polar orthorhombic (Pca21) Hf0.5Zr0.5O2 with Gd on 3.12% of the cation sites and F on 1.56% of the anion sites, stress-free, one quasi-random Zr16Hf15GdO63F cell, uniform polarization reversal through the tetragonal structure by r2SCAN (remark: not checked against measurements) → polarization reversal barrier 57.9 meV per formula unit, relative energy of the reversed state (initial state = 0, dopants not redistributed) 3.9 meV per formula unit, half the switched polarization along c 50.1 μC cm⁻²
unimolecular decomposition of GeBr3I(g) to GeBr3(g) and I(g) by CCSD(T)//ωB97X-D3(BJ) (remark: not checked against measurements) → bond cleavage energy at 0 K 2.41 eV
clean Ru(0001) surface, reaction Ru(cymene)(chd) → C16H21Ru* + H* (by C-H scission; Ru(cymene)(chd) = (1,3-cyclohexadiene)(p-cymene)ruthenium) at a full inhibitor layer of acetylacetone (enol) (bound by Hacac → C5H7O2* + ½ H2; 2.5 per nm²), A = 1.57 nm², P = 10 Pa by transition-state theory on optB88-vdW//r2SCAN+rVV10 (remark: not checked against measurements; the inhibitors move aside, over an unknown barrier; with estimated vibrations) → k_B T² d ln k/dT for the reaction from the adsorbed state at 250 °C 1.74 eV, log k (base 10, k in s⁻¹) for the surface reaction from the adsorbed state at 250 °C -4.5, log10 of the fraction of impinging molecules that react at 250 °C -12.7
silicon nitride, recoiling N atom, β-Si3N4, 182-atom supercell, T = 0 K, site not on a 3-fold axis, coordinated by 3 Si, initial velocity ≈3° from [-1010] and 55° from the vector to a bonded atom, N lying 4.1 Å along and 0.5 Å off the recoil line by r2SCAN molecular dynamics (remark: not checked against measurements) → threshold displacement energy for any permanent damage 16.4 eV, E_d (Frenkel defect, not necessarily of the primary knock-on atom) 16.4 eV
rock salt-type AlN:Ca,Hf (8.33% Ca, 8.33% Hf, relative to all cations), fully relaxed, single Al40Ca4Hf4N48 SQS by r2SCAN+rVV10 (remark: not checked against measurements) → a lattice parameter 4.174 Å
ordered Si0.5Ge0.5 [F-43m], recoiling Ge atom, 4-fold coordinated by Si, 144 atoms in the cell, 0 K, knock-on direction ≈3° from [111] and 68° from an outward bond vector, Si atom 4.1 Å ahead and 2.1 Å off that line, one run with recoil energy 13.1 eV by PBEsol on r2SCAN geometries (remark: not checked against measurements) → stored energy E_stored of the displacement damage after structural relaxation 5.46 eV
gas-phase reaction Hf(CH3)2Cp2 + Si(OH)(NH2)3 → Hf(OSi(NH2)3)(CH3)Cp2 + CH4, second reactant: a molecular model of a silanol on nitride; surface modeled: silicon nitride by transition-state theory with Eckart tunneling on ωB97M-V//ωB97X-D3(BJ) (remark: not checked against measurements) → common logarithm of the high-pressure limiting rate coefficient in cm³ molecule⁻¹ s⁻¹ at 100 °C -19.1, common logarithm of the high-pressure limiting rate coefficient in cm³ molecule⁻¹ s⁻¹ at 200 °C -18.9, common logarithm of the high-pressure limiting rate coefficient in cm³ molecule⁻¹ s⁻¹ at 300 °C -18.7, common logarithm of the high-pressure limiting rate coefficient in cm³ molecule⁻¹ s⁻¹ at 400 °C -18.5
amorphous Si3N4 with 4.3 NH2 and 4.3 NH per nm² versus amorphous SiO2 with 4.1 OH per nm², initial uptake of tetrakis(dimethylamido)molybdenum with no inhibitor, precursor at 10 Pa by transition-state theory on ωB97M-V//r2SCAN+rVV10 (no better than guessing on published processes) (remark: r2SCAN+rVV10 missed its lab check on sticking probabilities; first steps on ideal surfaces, not a film's selectivity; one patch of a glass that a learned potential made; the reference surface relaxed to a lower form; the slab has a lower form; this approach missed its lab check on selectivity; uptake on SiO2 may be too high) → lg of the rate of uptake on Si3N4 divided by the rate of uptake on SiO2, T = 150 °C -5.0, lg of the rate of uptake on Si3N4 divided by the rate of uptake on SiO2, T = 250 °C -5.3, lg of the rate of uptake on Si3N4 divided by the rate of uptake on SiO2, T = 350 °C -5.5
H interstitial in amorphous In-Ga-Zn-O (In:Ga:Zn = 2:3:1), 174-atom supercell, sample 3 by DD-PBE0 (remark: a learned potential made the glass; not checked against measurements) → level depth E_C − ε(+1/-1) with each charge at its own most stable site (charge -1 limited to the hydride form) -0.25 eV, energy separation E_C − E_T for the +1/-1 transition between the lowest-energy sites of the two charge states 0.05 eV
breaking of the In-O bond in a cluster model of In2O3, InF2(H2O)-OIn(OH)2(H2O), by HF with H3O⁺ participation in the aqueous phase, reactants plus 3 explicit H2O, preformed etchant complex conc. 1 M, incoming group attaches to the metal first by r2SCAN-D4/SMD//B3LYP-D4 (remark: this method missed its lab check; the change with temperature is unreliable; rough, as its top isn't a saddle; the metal has fewer neighbors than in many solids, so may react far more easily than its film; the metal may hold too few waters; ωB97M-V's barriers on metals are below measured ones; forms with a further bridge, which can be much lower, were left out) → decadic logarithm of the Eyring–Polanyi rate per bond in s⁻¹ at 80 °C with the pre-formed etchant complex at 1 mol dm⁻³ 3.5
thermal ALD of Ir on Ir(111) using Ir(Me-amd)(CO)2 and O3, doses: 10 Pa for 2 s then 100 Pa for 10 s, with 5 s purges, Me-amd: N,N'-dimethylacetamidinate by a mean-field microkinetic model on r2SCAN+rVV10//rev-vdW-DF2 (worse than guessing on published processes) (remark: this model missed its lab check; the model has no sink for the precursor's carbon, so any that stays limits growth; saturation is unsure, as dense layers rebuild the surface; unlimited, CVD-like growth from an endless supply of gas, with solid C favoured) → net Ir gain per ALD cycle at a substrate temperature of 400 °C 37 atoms/nm²
the reaction CHCCH* → CHCC* + H* on Mo(321) by optB88-vdW//rev-vdW-DF2 (remark: not checked against measurements) → reaction energy with each species adsorbed separately -0.53 eV
one Cr atom on free-standing monolayer 1H-NbS2 with one S vacancy in the upper face, where it lands from above by rev-vdW-DF2 (remark: the same calculation in r2SCAN+rVV10 missed its lab check) → atom height above the monolayer mid-plane 2.09 Å
α-cristobalite SiO2(101) with 4.9 single silanols per nm², etch step (*O)3Zr(OH) + HF(g) → (*O)3ZrF + H2O(g) (HF replacing OH; Zr in place of the reacting Si atom), 1.63 nm² cell by rev-vdW-DF2//r2SCAN+rVV10 (remark: r2SCAN+rVV10 missed its lab check on barriers; a barrierless path may exist; a higher saddle may lie on the way; the saddle covers only a later part of the step; the saddle covers only part of the step) → reverse barrier height measured from the adsorbed product state 0.06 eV
nickeline (nickel arsenide) [P63/mmc] by r2SCAN + Boltzmann transport with electron-phonon scattering (remark: this method missed its lab check; the lattice has imaginary phonons at 295 K in one or more functionals) → electron-phonon resistivity at 295 K along [100] 14.6 μΩ cm, phonon-limited electrical resistivity along c at 295 K 14.9 μΩ cm, resistivity due to phonon scattering at T = 295 K (1/σ_avg, with σ averaged over directions) 14.7 μΩ cm, EMFP at 295 K (ρλ product / phonon-limited resistivity) 5.80 nm
low-density amorphous InGaZnO4 (5.53 g/cm³), O atom (bonded to 1 In, 1 Ga and 2 Zn; 2.72 Å from the defect) at interstitial H (charge +1; as a hydroxyl; nearest metals In at 2.6 Å, In at 2.7 Å, Zn at 2.8 Å, Zn at 3.0 Å and In at 3.1 Å) by r2SCAN (remark: not checked against measurements; a learned potential made the glass; without the cell's charged background, about 0.2 eV higher per unit of positive charge; with the core hole its sign may differ) → initial-state O 1s core-level binding energy shift relative to the O average in the defect-free film 0.50 eV, initial-state contribution to the O 1s binding energy shift, referenced to the same atom with no defect present -0.01 eV
ferroelectric orthorhombic hafnia, Si–H complex (Si(Hf)–H(i)), charge -1, C1 symmetry, local vibrational mode: the highest of 6, mainly a stretch of Si-H by r2SCAN → ν_anh(0→1) of the uncoupled mode 2683 cm-1, anharmonic first-overtone frequency 5307 cm-1, anharmonic v = 0 → 1 transition wavenumber on deuteration (H → D) 1941 cm-1, frequency ratio r = ω_H/ω_D including anharmonicity 1.382, relative anharmonic correction to the harmonic frequency -2.2 %
ScAl7N8 [Cm], P on Al's site, an ordered alloy, on the 2a site with 4 N neighbours at a mean 1.91 Å by DD-RSH-CAM → d_min(P–N), q = +2 1.66 Å, off-centre displacement of the P atom at charge +2 0.01 Å, d_min(P–N), q = 0 1.72 Å, off-centre displacement of the P atom at charge 0 0.16 Å, d_min(P–N), q = -1 1.69 Å, off-centre displacement of the P atom at charge -1 0.60 Å
aqueous ligand substitution [MoO2F2(H2O)2] + HF → [MoOF3(OH)(H2O)] + H2O by LC-ωPBE-D3(BJ)/SMD//B3LYP-D4 with no outer waters (remark: not checked against measurements, and ωB97M-V/SMD's mean absolute error on binding constants is 8.1 log units) → base-10 logarithm of the equilibrium constant at 25 °C -2.4
F-terminated Si(111) with one F per top-layer Si atom, etch step (*Si)3Si• + CHF3(g) → (*Si)3SiF + CHF2(g) (the dangling bond taking F from CHF3), lateral cell area of 1.15 nm² by HSE06-D3(BJ)//r2SCAN+rVV10 with a ωB97M-V cluster correction (remark: not checked against measurements) → E_ads before reaction (negative = bound) -0.17 eV, ΔE_rxn (separated reactants → separated products) -0.22 eV, E(adsorbed products) − E(separated reactants) -0.33 eV, ΔE_des of the gaseous product 0.11 eV
aqueous Ge(SiH3)(OH)2-SiH3 + F⁻ reaction (Ge–Si cleavage, SiGe cluster model), no further explicit waters, etchant at 1 mol/L, associative path by DLPNO-CCSD(T)/CBS//B3LYP-D4 plus ωB97M-V/SMD solvation (remark: this method missed its lab check; with so few waters the separated reactants lie too high, so the etchant seems too reactive) → G_rel of the product complex (25 °C, reference: infinitely separated reactants) -38.9 kJ/mol
gas-phase ligand exchange Ni(acac)2 + AlCl3 → Ni(acac)Cl + Al(acac)Cl2, acac: acetylacetonate by ωB97X-D3(BJ) → Ni-Cl distance (new bond, first product) 2.12 Å, MBO(Ni–Cl) for the new bond in the first product 1.01, Ni Hirshfeld charge (first product) 0.41 e, Al-O bond length in the second product (bond formed by the reaction) 1.80 Å, BO_Mayer(Al–O) of the new bond in product 2 1.56, partial atomic charge of aluminum in the second product (Hirshfeld method) 0.47 e
the reaction CH2NH* → CH2N* + H* on Si-terminated IrSi(011) (axes b < a < c) by optB88-vdW//rev-vdW-DF2 (remark: not checked against measurements) → reaction energy with each species adsorbed separately 0.42 eV
amorphous In-Ga-Zn oxide (In:Ga:Zn = 3:1:1), O atom (bonded to 3 In at 2.02 to 2.09 Å), defect-free, quenched sample 4 by r2SCAN (remark: such values missed their lab check; a learned potential made the glass) → NQCC C_Q for ¹⁷O 4.08 MHz, quadrupole asymmetry parameter η 0.21